Simulation summary

Compound & System & Method & Remark & Result \\
\hline
Zr-doped wurtzite AlN with Zr on 6.25% of cation sites and charge-compensating vacancies on 2.08% of cation sites & (0001) film, in-plane biaxial strain -1%, a single quasi-random Al$_{44}$Zr$_{3}$N$_{48}$ configuration, best (lowest) unconstrained path found for reversing P in 48 f.u. & r2SCAN+rVV10 & - & volume per cation at the transition state 21.40 Å^3; axial ratio c/a at the transition state 1.631; calculated energy band gap (at the transition state) 2.71 eV \\
reaction SiH3CH3* → SiH2CH3* + H* on Si-terminated C54-TiSi2(111) precovered with 3.9 (Cp) per nm² & slab cell with a surface area of 1.82 nm² & harmonic transition-state theory on rev-vdW-DF2 & this method missed its lab check on clean surfaces' barriers; the layer has a lower arrangement that the search missed & decadic logarithm of the forward rate coefficient in s⁻¹ at 200 °C 2.0; decadic logarithm of the forward rate coefficient in s⁻¹ at 300 °C 3.4; decadic logarithm of the forward rate coefficient in s⁻¹ at 400 °C 4.5; log10 of the reactive sticking coefficient at 300 °C, neglecting site blocking by the layer -9.1 \\
adsorbate-free Ni(111) & etch step NF3(g) → 2 F (each on 3 Ni) + NF (on 3 Ni) (NF3 breaking its N-F bond), 0.83 nm² slab cell & r2SCAN+rVV10 & not checked against measurements & energy barrier from the adsorbed state 0.06 eV; TS energy relative to separated reactants -0.37 eV; backward reaction barrier 5.65 eV; max_(i<j) (E$_{j}$ − E$_{i}$) along the reaction path 0.06 eV \\
A-type lanthanum oxide & Ni replacing La (Ni$_\text{La}$), charge -1, spin 1, about C3v symmetry, nucleus: La with 7 O at 2.35 to 2.82 Å, 5.38 Å from the atom with the most spin & DD-PBE0 on HSE06 geometries & hardly checked against measurements for such a metal; the isotropic part lacks core polarization & ¹³⁹La isotropic hyperfine coupling constant 1.00 MHz; ¹³⁹La dipolar hyperfine term A$_{dip}$ (A∥ = A$_{iso}$ + 2A_dip) 0.39 MHz \\